Calculated properties

[optPBE-vdW] monoclinic Co2 Cu5 (C2/m), (100) slab, 8.2 Å thick (remark: doubtful: it includes the strain energy of another functional's geometry): surface energy per unit area = 1.80 J m⁻²
[HSE12s] tetragonal Ga2 Rh3 V1 (P4/mmm), (110) slab, 6.0 Å thick (remark: doubtful: it includes the strain energy of another functional's geometry): surface energy per unit area = 1.90 J m⁻²
[HSE06] tetragonal Cu4 Pd5 W1 (P4/mmm), (110) slab, 5.9 Å thick (remark: doubtful: it includes the strain energy of another functional's geometry): surface energy per unit area = 1.68 J m⁻²
[MACE-MPA-0 (machine-learned potential)] tetragonal Eu1 Rh1 Si3 (I4mm), (100) slab, 8.3 Å thick: surface energy per unit area = 1.02 J m⁻²
[HSE06] VMoTaO6 (P-421m), (001) surface, 17.1 Å film (remark: doubtful: it includes the strain energy of another functional's geometry): surface energy per unit area = 2.21 J m⁻²
[PET-OMAD-S (machine-learned potential)] monoclinic Ba4 P1 Pt1 (C2/c), (001) slab, 9.5 Å thick: surface energy per unit area = 0.22 J m⁻²
[PBEsol] cubic Cu2 Ga1 Mn1 (Fm-3m), (110) slab, 8.3 Å thick: surface energy per unit area = 1.59 J m⁻²
[PBEsol] Fe4IrAl5 (P4/mmm), (110) surface, 4.1 Å film: surface energy per unit area = 2.10 J m⁻²
[r2SCAN] orthorhombic N1 Sc1 Ti1 (Pnma), (100) slab, 10.6 Å thick (remark: doubtful: the cells may differ in a second way, such as a distortion that only some of them made, so their differences needn't come from the stated change): surface energy per unit area = 1.81 J m⁻²
[r2SCAN] WGeAs (C2/m), (010) surface, 8.1 Å film: surface energy per unit area = 1.81 J m⁻²
[LDA] tetragonal Cu2 Ir1 Ni1 (P4mm), (110) slab, 9.2 Å thick (remark: doubtful: it includes the strain energy of another functional's geometry): surface energy per unit area = 2.62 J m⁻²
[PET-OMat-S (machine-learned potential)] rhombohedral Cd4 Na1 P3 (R-3m), (11-20) slab, 10.8 Å thick: surface energy per unit area = 0.47 J m⁻²
[LDA] monoclinic Ag1 Co1 Y4 (C2/c), (110) slab, 13.5 Å thick (remark: doubtful: it includes the strain energy of another functional's geometry): surface energy per unit area = 0.99 J m⁻²
[HSE06] monoclinic Be2 Mg1 Te3 (Cc), (010) slab, 18.9 Å thick: surface energy per unit area = 0.38 J m⁻²
[PBEsol] tetragonal Co1 Fe1 Pt2 (I4/mmm), (100) slab, 7.5 Å thick: surface energy per unit area = 2.56 J m⁻²
[SG4] hexagonal Al3 Ti4 (P6_3/m), (0001) slab, 4.5 Å thick (remark: doubtful: it includes the strain energy of another functional's geometry): surface energy per unit area = 1.98 J m⁻²